We ran HSE06 on Li₂La₂O₂TeSe (space group #99) and found that its calculated band gap is 3.04 eV.
We ran r2SCAN+rVV10 shifted to the HSE06 gap on La(H₂PO₂)₃·H₂O (space group #2) and found that its refractive index at 589 nm (at 18° from b) is 1.63, its refractive index at 589 nm (at 57° from a) is 1.66 and its refractive index at 589 nm (at 38° from a) is 1.66.
We ran r2SCAN on BaIrPtGa₂ (space group #129) and found that its bulk modulus is 93 GPa.
We ran r2SCAN+rVV10 on Cs₄CeTh₃S₈ (space group #166) and found that its volume is 30.4 Å³/atom.
We ran r2SCAN+rVV10 on Na₂RaSnS₄ (space group #121) and found that its distance to the next valence band is 0.17 eV.
We ran r2SCAN on CaHfZn (space group #129) and found that its elastic constant (C11) is 86.8 GPa, its elastic constant (C12) is 36.4 GPa, its elastic constant (C13) is 35.3 GPa, its elastic constant (C33) is 87.5 GPa, its elastic constant (C44) is 21.1 GPa and its elastic constant (C66) is 43.9 GPa.
When La₈CoRuRh₂ (space group #10) is calculated with r2SCAN, the mean Bader charge (La) is 0.97 e, the mean Bader charge (Co) is -1.77 e, the mean Bader charge (Ru) is -2.06 e and the mean Bader charge (Rh) is -1.98 e.
When CsRb₂Ge₂Cl₇ (space group #12) is calculated with HSE06, the calculated band gap is 2.39 eV.
When ScCo₅ (space group #216) is calculated with r2SCAN, the plasma frequency is 4.12 eV, the rms Fermi velocity is 2.92 ×10⁵ m/s, the resistivity times mean free path is 11.8 ×10⁻¹⁶ Ω m² and the spin polarisation of current is 48 %.
When TaFe₄Pt (space group #216) is calculated with r2SCAN, the net moment is 1.53 μB/atom.
When Ag₃Ga(PO₄)₂ (space group #12) is calculated with r2SCAN, the nearest neighbours (P–O) is 1.51 Å, the nearest neighbours (Ga–O) is 1.94 Å and the nearest neighbours (Ag–O) is 2.16 Å.
When Mn₂Co₂NiIrGa₂ (space group #115) is calculated with r2SCAN, the shear modulus is 91.1 GPa, the Young's modulus is 236 GPa, the Poisson ratio is 0.29, the density is 10.4 g/cm³, the hydrostatic bulk modulus is 189 GPa and the universal anisotropy index is 1.5.
When MgTeO₄ (space group #13) is calculated with r2SCAN, the mean Bader basin volume (Mg) is 4.7 Å³, the mean Bader basin volume (Te) is 8.7 Å³ and the mean Bader basin volume (O) is 13.2 Å³.
We ran r2SCAN on AgCrGeS₃ (space group #63) and found that its gap slope with pressure is -22.2 meV/GPa, its calculated gap slope with log volume is 1.13 eV, its calculated least direct gap slope with log volume is 0.74 eV, its log moment slope with log volume is 0.22 and its hydrostatic bulk modulus is 51.0 GPa.
When Ba₂Zn₂As₂O (space group #194) is calculated with r2SCAN, the electron density of states mass is 0.099 m_e, the effective density of conduction states at 300 K is 7.8e+17 per cm³, the distance to the next conduction band is 0.21 eV, the hole mass is 0.47 m_e, the hole density of states mass is 0.78 m_e and the effective density of valence states at 300 K is 1.7e+19 per cm³.
We ran r2SCAN on CeOsSi₃ (space group #107) and found that its log moment slope with log volume is 2.96 and its hydrostatic bulk modulus is 120 GPa.
When FeSb (P63/mmc) is measured, the formation enthalpy is -10 kJ/mol. When iron monoantimonide (space group #51) is calculated with r2SCAN+rVV10, the energy of formation is 0.10 eV/atom.
When MgCu₄Al₃ (space group #123) is calculated with r2SCAN, the energy of formation is -0.19 eV/atom.
We ran r2SCAN on Sc₆MnAl₂ (space group #189) and found that its colour CIELAB (L*) is 74, its colour CIELAB (a*) is 1, its colour CIELAB (b*) is 0.00 and its colour CIELAB (C*) is 1.
We ran r2SCAN+rVV10 on Ca2SnSe3 (space group Immm) and found that its energy of formation is -1.68 eV/atom.
We ran r2SCAN on K₄HgPu₃O₁₂ (space group #229) and found that its energy above hull is 35 meV/atom, its cohesive energy is 4.71 eV/atom, its density is 6.90 g/cm³ and its formation energy with spin-orbit coupling is -2.391 eV/atom.
We ran r2SCAN on Pt5Cu4Zn (space group P4/mmm) and found that its elastic constant (C11) is 326 GPa, its elastic constant (C12) is 144 GPa, its elastic constant (C13) is 188 GPa, its elastic constant (C33) is 228 GPa, its elastic constant (C44) is 95.2 GPa and its elastic constant (C66) is 57.0 GPa.
When IrCl₆F₂ (space group #14) is calculated with HSE06, the calculated least direct gap is 1.72 eV.
When Zr4O (space group Cmce) is calculated with r2SCAN, the bulk modulus is 124 GPa.